With HSE06 hybrid DFT, we obtain for the point defect Rh_Zr in baddeleyite (zirconia) (charge -2, spin 1/2, about C1 symmetry, nucleus: O with 3 Zr at 2.08 to 2.16 Å, 2.56 Å from the atom with the most spin) (remark: this charge is never the stable one) a ¹⁷O principal hyperfine coupling constant (smallest in magnitude) of -31.5 MHz, a ¹⁷O principal hyperfine coupling constant (middle by magnitude) of -31.5 MHz, a principal component of A(¹⁷O) with the largest absolute value of -44.8 MHz and a core correction A1c to the ¹⁷O Fermi-contact hyperfine coupling of 2.90 MHz.
Calculations on the point defect Zn_Ti in rutile (titanium dioxide) (charge -1, spin 1/2, about Cs symmetry, nucleus: O with 3 Ti at 1.93 to 1.98 Å, 2.68 Å from the atom with the most spin, mean of 2 alike) with HSE06 hybrid DFT (remark: this charge is never the stable one) yield a PAW-sphere p spin population of the atom of 0.019 electrons.
Calculations on a Xe atom (no bond to the surface) of reacted XeF2 (split into Xe (with no bond to the surface) and 2 × F (on Hf)) on hydroxylated monoclinic HfO₂(001) surface (7.6 bridging OH/nm²) (θ = 0.95 nm⁻²) with PBEsol ΔSCF on r2SCAN+rVV10 geometries (remark: not checked against measurements; other products may be lower) yield a Xe 3d5/2 binding energy shift relative to Xe bonded to 2 F in gas-phase XeF₂ of -4.21 eV.
With r2SCAN+rVV10, we obtain for an O vacancy in the near-interface region of amorphous SiO₂ on a single MoS₂ layer (8.0 Å into the amorphous SiO2 from interface 1, total charge 0, reaction: Si-Si + H2 → Si-H + H-Si) (remark: one path at one site in one model; may include a change elsewhere in the stack; only H's modes are counted; not checked against measurements) a zero-point energy contribution to the forward reaction barrier for hydrogen (¹H) of 0.024 eV, a ΔE_ZPE‡ (forward, D) of 0.017 eV, a ΔZPE‡_rev (H) of -0.095 eV, a zero-point vibrational energy correction to the reverse activation barrier, deuterium isotope of -0.068 eV, a ZPE correction to the reaction energy (H) of 0.119 eV and a ZPE correction to the reaction energy (D) of 0.084 eV.
With HSE06 hybrid DFT, we obtain for Si_Se in free-standing monolayer 1T-SnSe₂ (remark: the same atoms are lower as another defect; such sites, shapes and spins missed their lab check) a total spin magnetization for charge state -2 of 0.0 μ_B, a Si–Sn bond length to the nearest neighbor (q = -2) of 2.67 Å and a Si Bader charge, charge state -2 of 0.07 e.
With LAK on r2SCAN geometries, we obtain for β-Ga2O3 (C2/m) with Pb on 4.17% of the Ga sites (1.6×10²¹ cm⁻³) (periodic array of neutral dopants, site beside 6 O, at the undoped r2SCAN lattice, site symmetry m, no spin-orbit coupling) (remark: not checked against measurements; another form is close in energy, and other methods may prefer it; one dopant per cell can't show mixed charge states) a free carriers per dopant in the host bands of 0.00.
Calculations on Ir on Al's site in Al8SbAs7 (F-43m) (an ordered alloy, on the 16e site with 3 As + 1 Sb neighbours at a mean 2.49 Å) with r2SCAN with HSE06 band edges (remark: a charge may not be stable) yield a highest thermodynamically stable charge state of 2 e.
Calculations on an In atom (bonded to 5 O; 3.98 Å from the defect) at an O vacancy with one H 3.7 Å away (charge -1; as H on metal; the missing O was bonded to 1 In and 2 Ga; the metals nearest to the vacant site are In at 1.5 Å, In at 2.0 Å, In at 2.4 Å, In at 3.3 Å and Ga at 3.3 Å) in amorphous In-Ga oxide (In:Ga = 1:1) with r2SCAN meta-GGA (remark: such values missed their lab check, which had only other elements; a learned potential made the glass; it may ionize in a larger cell; metals trap two of the electrons, and in HSE06 such forms are almost never as stable as charge +1) yield a quadrupole coupling constant C_Q of ¹¹⁵In of -203 MHz and a η (EFG) of 0.85.